Simulation summary

## NiPtSi2 (Pmc2_1), using the CoNiSi2 cell parameters
DFT (r2SCAN) results
λ_ep: 0.316
electronic MFP λ_e (T = 300 K): 9.874 nm

## Ag3PdN (Pm-3m)
DFT (r2SCAN) results
remark: doubtful
λ_ep: 0.058
electronic MFP λ_e (T = 300 K): 35.45 nm

## BaSi (Pnma)
DFT (r2SCAN) results
remark: doubtful
λ_ep: 0.135
electronic MFP λ_e (T = 300 K): 12.91 nm

## Ir2TaZr (Pm)
DFT (r2SCAN) results
λ_ep: 0.512
electronic MFP λ_e (T = 300 K): 6.356 nm

## Ni2Au (Fd-3m)
DFT (PBEsol) results
λ_ep: 0.166
electronic MFP λ_e (T = 300 K): 9.787 nm

## fcc Au, +1% [110] uniaxial strain
DFT (PBEsol) results
λ_ep: 0.170
electronic MFP λ_e (T = 300 K): 35.88 nm
lab value: unstrained Au (Fm-3m): electron–phonon coupling constant = 0.13 (femtosecond pump-probe reflectivity)

## W3Mo (Immm)
DFT (r2SCAN) results
λ_ep: 0.288
electronic MFP λ_e (T = 300 K): 17.09 nm

## Pt2GeSi (Pmn2_1), using the Ni2GeSi cell parameters
DFT (PBEsol) results
λ_ep: 0.286
electronic MFP λ_e (T = 300 K): 13.49 nm

## Te (Pm-3m)
DFT (PBEsol) results
remark: doubtful
λ_ep: 1.210
electronic MFP λ_e (T = 300 K): 4.710 nm

## Ru3Mo (Pmmn)
DFT (r2SCAN) results
λ_ep: 0.716
electronic MFP λ_e (T = 300 K): 3.622 nm

## Al2InZnSr (Imm2), using the SrZnInGa2 cell parameters
DFT (PBEsol) results
λ_ep: 0.318
electronic MFP λ_e (T = 300 K): 13.81 nm

## MoNbTiN3 (Cm)
DFT (PBEsol) results
remark: doubtful
λ_ep: 0.131
electronic MFP λ_e (T = 300 K): 13.37 nm

## AlCu (Pm)
DFT (r2SCAN) results
λ_ep: 0.299
electronic MFP λ_e (T = 300 K): 14.34 nm

## Pt3Ir (Pm-3m)
DFT (PBEsol) results
λ_ep: 0.442
electronic MFP λ_e (T = 300 K): 5.790 nm

## RuMo (Pmmn)
DFT (PBEsol) results
λ_ep: 0.976
electronic MFP λ_e (T = 300 K): 3.196 nm

## AgAuMg2 (Fm-3m), initially in the Fm-3m phase
DFT (PBEsol) results
λ_ep: 0.269
electronic MFP λ_e (T = 300 K): 21.88 nm

## GaZr6Sb (Pm-3), using the Ta6GaSb cell parameters
DFT (PBEsol) results
λ_ep: 0.844
electronic MFP λ_e (T = 300 K): 1.709 nm

## GaBa2Si (Amm2)
DFT (r2SCAN) results
remark: doubtful
λ_ep: 1.124
electronic MFP λ_e (T = 300 K): 1.811 nm

## TaHfSi (Fmmm), on the lattice of TaNbSi
DFT (r2SCAN) results
λ_ep: 0.344
electronic MFP λ_e (T = 300 K): 6.632 nm

## VNb3C2Si2 (Pm)
DFT (r2SCAN) results
λ_ep: 0.543
electronic MFP λ_e (T = 300 K): 4.496 nm

## TiNb2Mo3 (Amm2)
DFT (r2SCAN) results
λ_ep: 0.639
electronic MFP λ_e (T = 300 K): 4.960 nm

## NbWCN (Pmma), using the TaNbCN cell parameters
DFT (r2SCAN) results
λ_ep: 0.307
electronic MFP λ_e (T = 300 K): 9.159 nm

## Ni2GeSi (Pmc21)
DFT (r2SCAN) results
λ_ep: 0.234
electronic MFP λ_e (T = 300 K): 13.05 nm

## Rh3Ru (Pmmm)
DFT (r2SCAN) results
λ_ep: 0.465
electronic MFP λ_e (T = 300 K): 6.095 nm

## RuRhGaGe (F-43m)
DFT (r2SCAN) results
λ_ep: 0.157
electronic MFP λ_e (T = 300 K): 16.21 nm

## Lu3SnC (Pm-3m), on the lattice of Sc3SnC
DFT (r2SCAN) results
λ_ep: 0.231
electronic MFP λ_e (T = 300 K): 9.265 nm

## Zr4CN2O (P2/m), on the lattice of Ti4CN2O
DFT (PBEsol) results
λ_ep: 0.500
electronic MFP λ_e (T = 300 K): 10.42 nm

## Nb2W2Si3Ge (Pm)
DFT (r2SCAN) results
λ_ep: 0.515
electronic MFP λ_e (T = 300 K): 5.602 nm

## CoIrW2 (Pmmm)
DFT (r2SCAN) results
λ_ep: 0.346
electronic MFP λ_e (T = 300 K): 10.85 nm

## InAgNiMg (F-43m)
DFT (r2SCAN) results
λ_ep: 0.317
electronic MFP λ_e (T = 300 K): 13.94 nm

## PdMoTiZr (F-43m)
DFT (r2SCAN) results
λ_ep: 0.116
electronic MFP λ_e (T = 300 K): 15.70 nm

## NiTiSi4 (P4/mmm), biaxially strained by -1.6% in the (100) plane
DFT (PBEsol) results
λ_ep: 0.240
electronic MFP λ_e (T = 300 K): 11.27 nm